Computed values

Cd$_2$Th [P6/mmm, #191], (11-20) facet, 7.5 Å thick layer
functional: HSE06 hybrid DFT
remark: doubtful
N(E) within ~0.2 eV of E$_F$: 0.894 states/eV per atom

lithium-intercalated graphite (C$_6$Li), (10-10) facet, 11.2 Å thick layer
functional: DFT (PBEsol)
N(E) within ~0.2 eV of E$_F$: 0.283 states/eV per atom

AuRh$_4$Ti$_3$ [R-3m, #166], (10-10) facet, 3.8 Å thick layer
functional: WC
N(E) within ~0.2 eV of E$_F$: 0.786 states/eV per atom

Zr3Rh2PdAl3 [P-62m], (10-10) surface, 18.5 Å film
functional: TASK
N(E) within ~0.2 eV of E$_F$: 0.510 states/eV per atom

AuBaMg [P4/nmm, #129]
functional: DFT (PBEsol)
N(E) within ~0.2 eV of E$_F$: 0.736 states/eV per atom
G$_{Hill}$: 10.51 GPa
aggregate Young's modulus Y (VRH): 27.73 GPa
second-order elastic constant C$_{11}$: 51.77 GPa
second-order elastic constant C$_{12}$: 26.90 GPa
second-order elastic constant C$_{13}$: 22.32 GPa

Ir$_2$Pt [I4/mmm, #139]
functional: r²SCAN+SOC
N(E) within ~0.2 eV of E$_F$: 1.178 states/eV per atom
mean Fermi velocity ⟨v$_F$⟩: 4.509 10⁵ m/s

Rb2WF4Cl2 [C2/m], (010) surface, 12.3 Å film
functional: r2SCAN meta-GGA
N(E) within ~0.2 eV of E$_F$: 1.011 states/eV per atom

La$_2$PTe [R3m, #160], (11-20) facet, 4.2 Å thick layer
functional: r²SCAN+SOC
N(E) within ~0.2 eV of E$_F$: 0.686 states/eV per atom

Ti6MoCu [I4/mmm], (100) surface, 4.3 Å film
functional: SOGGA
N(E) within ~0.2 eV of E$_F$: 1.405 states/eV per atom

HfMo$_2$N$_3$ [P6$_3$22, #182], (10-10) facet, 13.0 Å thick layer
functional: HISS
N(E) within ~0.2 eV of E$_F$: 0.218 states/eV per atom

Co$_2$Fe$_3$Ni [P3m1, #156], (11-20) facet, 3.7 Å thick layer
functional: HSE06 hybrid DFT
remark: not the ground state; doubtful: the cells may be in different spin or electronic states, so their differences needn't come from the stated change
N(E) within ~0.2 eV of E$_F$: 0.236 states/eV per atom
DOS spin polarization near E$_F$: -20.27 %

LaSb$_6$Y$_5$ [C2/m, #12], (010) facet, 13.1 Å thick layer
functional: DFT-LDA
N(E) within ~0.2 eV of E$_F$: 0.297 states/eV per atom

Ag$_6$BaSr$_2$ [P6/mmm, #191], (10-10) facet, 7.1 Å thick layer
functional: HSE06 hybrid DFT
N(E) within ~0.2 eV of E$_F$: 0.300 states/eV per atom

Au$_5$FePd$_6$ [Cmmm, #65], (010) facet, 17.9 Å thick layer
functional: r2SCAN meta-GGA
N(E) within ~0.2 eV of E$_F$: 0.521 states/eV per atom
DOS spin polarization near E$_F$: -24.91 %
largest atomic spin magnetic moment: 3.663 μB

Ag$_2$InSr$_2$, thin film exposing the (101) face, approximately 9 Å thick, indexed in the ordered unit cell, with Ca on the outermost Sr sites
functional: HSE06 hybrid DFT
N(E) within ~0.2 eV of E$_F$: 0.524 states/eV per atom

N$_4$YZr$_4$ [I4/m, #87], (001) facet, 9.1 Å thick layer
functional: HISS
N(E) within ~0.2 eV of E$_F$: 0.407 states/eV per atom

B2 AlPt, (110) facet, 10.8 Å thick layer
functional: r2SCAN meta-GGA
N(E) within ~0.2 eV of E$_F$: 0.342 states/eV per atom

MnFe5Ni4 [P4mm], (110) surface, 6.9 Å film
functional: HSE06 hybrid DFT
remark: doubtful: the run may have ended in a false, metastable or unconverged electronic or spin state
N(E) within ~0.2 eV of E$_F$: 0.302 states/eV per atom
DOS spin polarization near E$_F$: -40.28 %

Co$_2$Fe$_3$Mn [Cmmm, #65], (010) facet, 11.9 Å thick layer
functional: DFT-LDA
N(E) within ~0.2 eV of E$_F$: 1.185 states/eV per atom
DOS spin polarization near E$_F$: 17.56 %
largest atomic spin magnetic moment: 2.614 μB

BaIn$_5$Rh$_2$, thin film exposing the (010) face, with a thickness of about 8 Å, orientation given in the ordered crystal's own axes
functional: MS-PBEl
N(E) within ~0.2 eV of E$_F$: 0.595 states/eV per atom

W6Mo [I4/mmm], (001) surface, 11.0 Å film
functional: DFT (PBEsol)
N(E) within ~0.2 eV of E$_F$: 0.826 states/eV per atom

MnFe2PdNi2, (110) film, about 7 Å thick
functional: DFT (PBEsol)
N(E) within ~0.2 eV of E$_F$: 0.844 states/eV per atom
DOS spin polarization near E$_F$: -60.10 %
largest atomic spin magnetic moment: 4.006 μB

PdZn3 [I4/mmm], (100) surface, 3.7 Å film
functional: HSE06 hybrid DFT
remark: doubtful
N(E) within ~0.2 eV of E$_F$: 0.313 states/eV per atom

CoPdNi2 [P3m1], (11-20) surface, 6.4 Å film
functional: HSE06 hybrid DFT
remark: doubtful: the run may have ended in a false, metastable or unconverged electronic or spin state
N(E) within ~0.2 eV of E$_F$: 0.236 states/eV per atom
DOS spin polarization near E$_F$: -2.54 %
largest atomic spin magnetic moment: 2.270 μB

CrTa$_4$, thin film exposing the (100) face, parent-cubic {210} orientation, thickness of about 7 Å, with replacement of the outermost tantalum by hafnium
functional: r2SCAN meta-GGA
N(E) within ~0.2 eV of E$_F$: 1.232 states/eV per atom

Ag2CuSnSe4 [I-42m], (100) surface, 8.5 Å film
functional: HSE06 hybrid DFT
N(E) within ~0.2 eV of E$_F$: 0.290 states/eV per atom

Cu$_2$LaNi [R3m, #160]
functional: DFT (PBEsol)
N(E) within ~0.2 eV of E$_F$: 0.543 states/eV per atom
mean Fermi velocity ⟨v$_F$⟩: 3.601 10⁵ m/s
G$_{Hill}$: 31.18 GPa
aggregate Young's modulus Y (VRH): 83.98 GPa
second-order elastic constant C$_{11}$: 160.9 GPa
second-order elastic constant C$_{12}$: 73.23 GPa

Au$_2$Cu$_3$Pt$_2$ [P-1, #2], (010) facet, 10.7 Å thick layer
functional: DFT (PBEsol)
N(E) within ~0.2 eV of E$_F$: 0.458 states/eV per atom

Ga$_2$LaPdRh [P4/nmm, #129]
functional: OFR2
N(E) within ~0.2 eV of E$_F$: 0.546 states/eV per atom

Fe$_2$La$_2$NP$_2$ [C2/m, #12]
functional: rMS-RPBEl
N(E) within ~0.2 eV of E$_F$: 0.694 states/eV per atom

CuPt$_4$ [I4/m, #87]
functional: DFT (PBEsol)
N(E) within ~0.2 eV of E$_F$: 1.264 states/eV per atom

NbIr [P21/m], (001) surface, 19.5 Å film
functional: DFT (PBEsol)
N(E) within ~0.2 eV of E$_F$: 0.750 states/eV per atom